First-principles data

compound & space group & system & method & remark & result \\
\hline
triclinic Na$_{6}$GaNb$_{3}$Si$_{6}$O$_{24}$ & P1 & - & an optimally tuned hybrid with spin-orbit coupling & - & calculated bandgap energy 6.1 eV \\
orthorhombic Sc$_{6}$GeSe$_{5}$ & Pmmm & - & r²SCAN & - & E$_{f}$ -1.7 eV per atom \\
Mn2ScO5 & Cmcm & - & r²SCAN & - & E$_{f}$ -2.6 eV per atom \\
Ag2BeSiS4 & I-4 & - & r²SCAN+rVV10 & without LO-TO splitting & highest-frequency Γ mode without LO–TO splitting 531 cm^-1 \\
Lu3CuO6 & P-1 & - & Boltzmann equation in r²SCAN+U & - & off-diagonal share of the phonon thermal conductivity at 300 K in an r2SCAN+U BTE calculation 4.21 %; mean relative phonon linewidth at 300 K (BTE, r2SCAN+U) 2.70 %; orientation-averaged phonon thermal conductivity at T = 300 K from r²SCAN+U Boltzmann transport calculations 7.66 W/(m K) \\
cubic Cs$_{2}$SiH$_{6}$ & Fm$\bar{3}$m & - & HSE06 & - & calculated smallest direct gap 3.79 eV; calculated density 3.21 g cm⁻³; energy above the convex hull of competing phases -96 meV per atom \\
tetragonal YIn(PO$_{4}$)$_{2}$ & I$\bar{4}$m2 & - & HSE06 & - & lattice contribution to the thermal conductivity at 300 K, maximum over all directions (Boltzmann transport, HSE06) 7.06 W/(m K) \\
rhombohedral indium zirconium telluride InZr$_{4}$Te$_{8}$(0001) surface & R$\bar{3}$m & - & r²SCAN & - & WF 4.2 eV \\
Sc4MgIn3 & Pmma & - & r²SCAN+rVV10 & - & modulus of rigidity 41 GPa; Young modulus 102 GPa \\
tetragonal zinc gallium tin antimonide ZnGaSnSb$_{3}$ & I$\bar{4}$2d & - & r²SCAN+rVV10 & - & E$_{f}$ -0.1 eV per atom \\
monoclinic ScSbS$_{3}$ & P2$_{1}$/m & - & Boltzmann equation in r²SCAN+rVV10 & relaxed again to a c axis 8% shorter than its try's & r2SCAN BTE coherent share of κ$_{lat}$ at 300 K 3.68 %; r2SCAN Boltzmann-transport lattice thermal conductivity anisotropy (highest/lowest direction) at 300 K 6.68; lowest directional κ$_{L}$ at 300 K (r2SCAN, phonon BTE) 1.31 W/(m K); mean ratio of phonon line width to phonon frequency at 300 K (DFT-BTE, r2SCAN) 1.68 %; directionally averaged lattice thermal conductivity κ$_{L}$ at 300 K from the r2SCAN phonon BTE 5.21 W/(m K) \\
triclinic CuGeF$_{6}$ & P$\bar{1}$ & - & r²SCAN & - & maximum atomic magnetic moment μ$_{max}$ 0.81 μ_B; saturation magnetization 0.00 T; magnetic energy difference ΔE = E$_{other}$ − E$_{FM}$ (lowest-energy other order) -1 meV per magnetic atom \\
Ru2VGa & Fm-3m & - & r²SCAN & - & total magnetic moment per atom 0.0 μB per atom \\
monoclinic magnesium zinc telluride Mg$_{2}$ZnTe$_{3}$ & Cc & wavelength: 355, thickness: 2000, diameter: 80, bias: 5, gap: HSE06, bands: semilocal, hole mobility: 270 & AMSET (on r²SCAN's bands) & with an input set by hand & electron mobility in the photodiode 273.7 cm2/V·s \\
orthorhombic scandium indium selenide ScInSe$_{3}$ & Cmc2$_{1}$ & - & HSE06+D3 & - & V/N 24 Å^3/atom \\
Ag2ZnSiSe4 & I-4 & temperature: 300, grain: 20, mass of: Si, mass: 74.0 & Boltzmann equation in PET-MAD, on a structure that the potential relaxed and DFT didn't, with Si's mass set to 74 & - & average lattice thermal conductivity at 300 K from the Boltzmann transport equation (machine-learned potential, mass of one element changed) 0.56 W/(m K); largest eigenvalue of the κ$_{l}$ tensor at 300 K (Peierls–Boltzmann equation, machine-learned force field, mass of one species rescaled) 0.60 W/(m K); lattice thermal conductivity along the least conductive direction at 300 K (BTE, machine-learned potential, atomic mass of one element changed) 0.49 W/(m K); ratio of κ$_{ph}$ along the most conductive direction to that along the least conductive at 300 K with one element assigned a different mass (Boltzmann transport, ML force field) 1.21; MLIP-BTE mean phonon thermal conductivity κ$_{ph}$ at 300 K with no isotopic disorder and the atomic mass of one element replaced 0.56 W/(m K); phonon ⟨Γ/ω⟩ at 300 K (MLIP, BTE, modified mass for one element) 6.04 % \\
hexagonal yttrium tin nitride Y$_{3}$SnN$_{2}$ & P6$_{3}$/mmc & - & the Boltzmann equation for a metal (r²SCAN, scaled by Ziman's formula, with PBEsol's spin-orbit correction) & - & phonon-limited resistivity at 77 K from the Ziman formula (r2SCAN, including any spin-orbit correction) 4.90 micro-ohm cm \\
YNiIn & P-62m & - & r²SCAN & - & modulus of rigidity 32 GPa; Young modulus 87 GPa \\
tetragonal AgCuHgSiS$_{4}$ & I$\bar{4}$ & - & Boltzmann equation in r²SCAN+rVV10 & - & relative coherence contribution to the lattice thermal conductivity at 300 K (dispersion-corrected r2SCAN) 20.5 %; r2SCAN Boltzmann-transport lattice thermal conductivity anisotropy (highest/lowest direction) at 300 K 1.83; lowest directional κ$_{L}$ at 300 K (r2SCAN, phonon BTE) 0.44 W/(m K); mean fractional phonon linewidth ⟨Γ/ω⟩ at T = 300 K from vdW-corrected r²SCAN 4.9 %; directionally averaged lattice thermal conductivity κ$_{L}$ at 300 K from the r2SCAN phonon BTE 0.68 W/(m K) \\
tetragonal AgCuHgSnTe$_{4}$(114) surface & I$\bar{4}$ & - & r²SCAN & - & γ$_{surf}$ 0.3 J/m2 \\
hexagonal SrHgSn intermetallic & P6$_{3}$mc & - & r²SCAN, from the optical spectrum & - & Drude plasma frequency 1.50 eV \\
B20 osmium monosilicide & - & temperature: 300, grain: 50, mass of: Os, mass: 101.1 & Boltzmann equation in r²SCAN, with Os's mass set to 101.1 & - & κ$_{l}$,avg (300 K, BTE, r2SCAN, mass of one element modified) 19.77 W/(m K); r2SCAN Boltzmann-transport lattice thermal conductivity κ$_{l}$ along the best-conducting direction at 300 K after mass substitution on one element 19.77 W/(m K); κ$_{lat}$ along the lowest-conductivity axis (T = 300 K, BTE, r²SCAN, mass of one atomic species changed) 19.77 W/(m K); ratio of κ$_{ph}$ along the most conductive direction to that along the least conductive at 300 K with one element assigned a different mass (Boltzmann transport, r²SCAN meta-GGA) 1.00; direction-averaged κ$_{L}$ at 300 K without isotope scattering (r2SCAN phonon BTE, modified atomic mass for one element) 20.02 W/(m K); average frequency-normalised phonon broadening at 300 K from Boltzmann transport in r2SCAN with a modified mass for one element 0.51 % \\
Zr8O3N4 & R-3m & - & r²SCAN & - & phonon-limited resistivity at 300 K along the most conductive direction (r2SCAN) 58.38 micro-ohm cm; resistivity anisotropy ρ$_{max}$/ρ$_{min}$ (r2SCAN) 1.65; ρ$_{ph}$(77 K) from Ziman's formula with r2SCAN 9.18 micro-ohm cm; phonon-limited (1/ρ)(dρ/dT) at T = 300 K 0.388 % per K; r2SCAN Drude scattering time τ at 300 K 4.4 fs; plasma energy ħω_p (r2SCAN) 4.08 eV \\
Bi4Te3Se3 & R3m & - & phonons at Γ and the response to a field (r²SCAN+rVV10) & - & ε$_{static}$ as supplied to AMSET 61.5; effective polar optical phonon energy 18 meV \\